DFT results

Crystal; Space group; Case; Functional; Remark; Result
AgCo₂Ru; P3m1, #156; -; hybrid DFT (HSE06); doubtful; calculated band gap 0.00 eV
VInSe₂; P6̄m2, #187; -; SCAN; -; "density of states within about 0.2 eV of the Fermi level 0.560 states/eV per atom; mean Fermi velocity 3.586 10⁵ m/s"
Hf4TaW3Si4; I-42m; -; PET-OMat-S (machine-learned potential); -; formation energy -0.55 eV/atom
Ca₂BaNa₃P₂Sb; Amm2, #38; -; DFT-PBEsol; -; calculated band gap 0.80 eV
ordered SrSe₀.₂₅S₀.₇₅; Pm3̄m, #221; -; OFR2; -; volume 27.5 Å³/atom
SnHgCu₂Se₂Te₂; Fmm2, #42; -0.5% uniaxial strain along [010]; DFT-PBEsol; -; volume 26.7 Å³/atom
calcium stannate (CaSnO₃); R3̄, #148; -2% uniaxial strain along [11-20]; DFT (r2SCAN); without LO-TO splitting; highest zone-center phonon 629 cm-1
ordered ScTe₀.₅S₀.₅; R3̄m, #166; -; DFT (r2SCAN); -; resistivity at 300 K 70.0 μΩ cm
MoSTe; R3m, #160; +2% biaxial strain in the (0001) plane; r2SCAN+rVV10; -; volume 21.9 Å³/atom
Al₂Mg₆La; P4/mmm, #123; -; DFT-PBEsol; -; formation energy -0.13 eV/atom
SrCa3Sb8; Cm; -; DFT (r2SCAN); -; bulk modulus 35 GPa
gallium germanium telluride (GaGeTe); C2/m, #12; +1.5% uniaxial strain along [100]; hybrid DFT (HSE06); -; calculated band gap 0.73 eV